{"formula": "CsSe3V", "sg": "C2221, No. 20", "case": "neutral vanadium interstitial, 40-site supercell, all Δμ = 0 relative to the elemental phases", "xc": "DFT-PBEsol", "remark": "doubtful", "ΔEf [eV]": -0.48}
{"formula": "AlAs6Ga3In2", "sg": "Pmm2, No. 25", "case": "neutral antisite indium on the gallium sublattice (InGa) (site 2 of 2), 48-site supercell, all Δμ = 0 relative to the elemental phases", "xc": "mBEEF", "remark": "doubtful: it includes the strain energy of another functional's geometry", "ΔEf [eV]": 0.29}